DFT results

scandium trialuminide (space group #221), unsupported 1.89-nm-thick nanosheet with (111) faces, made, number of atomic layers N = 8 by r²SCAN => N(E_F) 0.365 states/(eV atom)
amorphous In-Ga-Zn-O (In:Ga:Zn = 1:3:6), Zn atom (bonded to 5 O; 3.74 Å from the defect) at an O vacancy (charge +2; the missing O was bonded to 2 Ga and 1 Zn; nearest metals Ga at 1.8 Å, Zn at 2.0 Å, Ga at 2.7 Å, Zn at 3.0 Å and Zn at 3.5 Å) by r²SCAN (remark: not checked against measurements; a learned potential made the glass; includes a lasting rearrangement of the glass; without the cell's charged background, about 0.2 eV higher per unit of positive charge; with the core hole its sign may differ) => initial-state Zn 1s core-level binding energy shift relative to the Zn average in the defect-free film -0.08 eV, Zn 1s binding energy shift without final-state effects, relative to the same atom in the absence of the defect -0.10 eV